DFT results

When MoFCl4⁻(g) → MoCl4⁻(g) + F(g) is calculated with ωB97M-V//ωB97X-D3(BJ) (remark: not checked against measurements), the reaction energy for dissociation at 0 K is 4.52 eV. When the gas-phase dissociation SiCl3(NSi2H6)⁻ → SiCl3⁻ + NSi2H6 is calculated with ωB97M-V//ωB97X-D3(BJ) (remark: not checked against measurements), the reaction energy for dissociation at 0 K is 2.48 eV. When the dissociation of Ir(NH2)3⁺ into Ir(NH2)2⁺ and NH2 in the gas phase is calculated with ωB97M-V//ωB97X-D3(BJ) (remark: not checked against measurements; a ground state's spin is unsure), the reaction energy for dissociation at 0 K is 3.69 eV. We ran ωB97M-V//ωB97X-D3(BJ) on AuF⁺ formation from gaseous AuF2⁺ by neutral loss of F (remark: not checked against measurements) and found that its reaction energy for dissociation at 0 K is 1.70 eV. We ran ωB97M-V//ωB97X-D3(BJ) on the gas-phase dissociation SiH2(NHtBu)⁻ → SiH2⁻ + NHtBu (remark: not checked against measurements) and found that its reaction energy for dissociation at 0 K is 3.31 eV. When the gas-phase dissociation CoCl2(OMe2)⁺ → CoCl(OMe2)⁺ + Cl is calculated with ωB97M-V//ωB97X-D3(BJ) (remark: not checked against measurements), the reaction energy for dissociation at 0 K is 1.76 eV. We ran ωB97M-V//ωB97X-D3(BJ) on the dissociation of As(OH)3⁺ into As(OH)2⁺ and OH in the gas phase (remark: not checked against measurements) and found that its reaction energy for dissociation at 0 K is 1.54 eV. When removal of one neutral OH fragment from the free SnF2(OH)2⁻ ion to leave SnF2(OH)⁻ is calculated with ωB97M-V//ωB97X-D3(BJ) (remark: not checked against measurements), the reaction energy for dissociation at 0 K is 1.66 eV. We ran ωB97M-V//ωB97X-D3(BJ) on the gas-phase dissociation MoCl5(SMe2)⁺ → MoCl5 + Me2S⁺ (remark: not checked against measurements; far from the other functionals; a ground state's spin is unsure) and found that its reaction energy for dissociation at 0 K is 0.58 eV. When the gas-phase dissociation GaBr3(NHMe2)⁺ → GaBr3 + HNMe2⁺ is calculated with ωB97M-V//ωB97X-D3(BJ) (remark: not checked against measurements), the reaction energy for dissociation at 0 K is 0.44 eV. When the gas-phase dissociation SH(NEtMe)⁺ → S(NEtMe)⁺ + H is calculated with ωB97M-V//ωB97X-D3(BJ) (remark: not checked against measurements), the reaction energy for dissociation at 0 K is 2.80 eV. We ran ωB97M-V//ωB97X-D3(BJ) on the gas-phase dissociation As(SH)2⁻ → As(SH) + SH⁻ (remark: not checked against measurements) and found that its reaction energy for dissociation at 0 K is 2.02 eV. When Zn(OSiH3)⁺ formation from gaseous ZnCl(OSiH3)⁺ by neutral loss of Cl is calculated with ωB97M-V//ωB97X-D3(BJ) (remark: not checked against measurements), the reaction energy for dissociation at 0 K is 2.87 eV. When the gas-phase dissociation AcOH⁺ → HOCO + CH3⁺ (parent molecule: acetic acid) is calculated with ωB97M-V//ωB97X-D3(BJ) (remark: not checked against measurements), the reaction energy for dissociation at 0 K is 3.39 eV. When the dissociation of IrI(CO)2⁺ into IrI(CO)⁺ and CO in the gas phase is calculated with ωB97M-V//ωB97X-D3(BJ) (remark: not checked against measurements), the reaction energy for dissociation at 0 K is 2.09 eV. We ran ωB97M-V//ωB97X-D3(BJ) on the gas-phase dissociation GeMe3(acac)⁺ (in loosely held pieces) → GeMe3 + acac⁺ (rearranged) (acac: acetylacetonato) (remark: not checked against measurements) and found that its reaction energy for dissociation at 0 K is 4.15 eV.